Computed values

| formula | space group | case | functional | remark | result |
|---|---|---|---|---|---|
| amorphous Ga-Zn oxide (Ga:Zn = 5:1) | - | O atom (bonded to 3 Ga; 2.67 Å from the defect) at interstitial H (charge -1; as H on metal; nearest metals Ga at 1.6 Å, Ga at 2.4 Å, Ga at 2.9 Å, Ga at 3.0 Å and Zn at 3.1 Å) | r2SCAN | not checked against measurements; a learned potential made the glass; usually not the lowest form at this charge; without the cell's charged background, about 0.2 eV higher per unit of positive charge; with the core hole its sign may differ | initial-state contribution to the O 1s binding energy shift from the average over O atoms in the defect-free film -0.45 eV; O 1s binding energy shift in the initial-state approximation, relative to the same atom without the defect -0.58 eV |
| H/Si(110) (1 ML, one H on each top Si) | - | C atom (in C5H9O2; bonded to 3 H and C; one of 2 alike) of reacted acetylacetone (enol) (turned into C5H9O2 (with H from the slab, on Si)), adsorbed at an areal density of 0.80/nm² | HSE06 ΔSCF on r2SCAN+rVV10 geometries | other products may be lower | C 1s BE (vs. E_vac of the adsorbate-free surface, one-point calibration to experiment) 289.50 eV |
| isolated neutral B–Hg atom pair | - | lowest-energy state found, classical scattering from the repulsive branch, Hg incident on B at rest, as a function of laboratory energy | scalar-relativistic r2SCAN | not checked against measurements | nuclear stopping cross section per target atom at a projectile energy of 1956 eV 519 eV Å²; nuclear stopping cross section per target atom at a projectile energy of 5867 eV 912 eV Å²; nuclear stopping cross section per target atom at a projectile energy of 19556 eV 1470 eV Å²; nuclear stopping cross section per target atom at a projectile energy of 58668 eV 1990 eV Å² |
| clean (111) facet of Pt | - | reaction Hf(NMe2)4 → C8H23HfN4* + H* (by C-H scission; Hf(NMe2)4 = tetrakis(dimethylamido)hafnium) at a full inhibitor layer of ethanol (bound by EtOH → C2H5O* + ½ H2; 4.2 per nm²), less one molecule per cell,, surface cell area 1.67 nm² | optB88-vdW//r2SCAN+rVV10 | not checked against measurements | ΔE_rxn (separated reactants → adsorbed products) -2.17 eV |
| gaseous GaBr3(CO) | - | name: tribromo(carbonyl)gallium | binary-encounter-Bethe (BEB) theory on Hartree-Fock orbitals with an ωB97M-V threshold | not checked against measurements | total electron ionization cross section at 100 eV 15.6 Å²; total electron ionization cross section at 200 eV 12.2 Å²; total electron ionization cross section at 500 eV 7.20 Å²; total electron ionization cross section at 1000 eV 4.42 Å² |
| β-phase Si3N4 (0001) surface with areal densities of 6.0 NH2/nm² and 6.0 NH/nm² | - | band of the antisymmetric C-H stretch of CH3 bonded to C (6 modes per cell) at the reacting site after the step N-H* + Hf(NEtMe)4 → N-Hf(NEtMe)3* + HNEtMe, 1.5 nm² surface cell | PBEsol | such values missed their lab check in r2SCAN+rVV10; the product may have lower forms | intensity-weighted band centre (harmonic) 3020 cm-1 |
| SiO adsorbate on the Si termination of hexagonal MoSi2(10-11) | - | - | optB88-vdW//rev-vdW-DF2 | the same calculation in rev-vdW-DF2 missed its lab check | adsorbate binding energy (negative = attractive) -2.62 eV; ΔE_f (vs. H2O(g), SiH4(g), H2(g)) -1.39 eV |
| Si-terminated NbSi2(10-12) with one Nb atom 1.2 Å below the surface replaced by P | - | optimized geometry has P off its nominal site | RPBE on rescaled rev-vdW-DF2 geometries | the same calculation in rev-vdW-DF2 missed its lab check on pure metals; reference state: metastable, as a structure with a displaced host atom lies lower | solute segregation energy (zero at the corresponding site 4.1 Å deep, negative where this site is more stable) -1.91 eV |
| gold | Fm-3m | unsupported Ø 1.32 nm nanowire with [100] axial orientation, made, 32 atoms per period | r2SCAN | not checked against measurements | energy per atom relative to the bulk crystal at 0 K 0.381 eV per atom; surface excess energy based on nominal area at 0 K 1.14 J/m² |
| gas-phase electron–FeOBr2 collision process yielding the FeBr2⁺ fragment ion, a neutral O atom and 2 free electrons | - | - | CCSD(T)//ωB97X-D3(BJ) | not checked against measurements; some of this molecule's thresholds have a large triples correction | thermochemical onset at 0 K 12.24 eV |
| gaseous NH2Br⁻ | - | doublet, in loosely held pieces, anion of: bromoamine | ωB97X-D3(BJ) | - | ω_1 (harmonic, 6 modes in ascending order) 131 cm-1; ω_2 (harmonic, 6 modes in ascending order) 216 cm-1; ω_3 (harmonic, 6 modes in ascending order) 413 cm-1; ω_4 (harmonic, 6 modes in ascending order) 1572 cm-1; ω_5 (harmonic, 6 modes in ascending order) 3309 cm-1; ω_6 (harmonic, 6 modes in ascending order) 3445 cm-1 |
| nitrogen atom occupying an interstitial hole at the Σ3 (111)[1-10] symmetric tilt CSL boundary in CsCl-structure NiAl | - | 0.57 nm² per solute atom | RPBE | not checked against measurements | Rice-Wang ΔW_sep per solute, most favorable free-surface site on either side of the fracture (< 0 embrittling) -0.70 eV |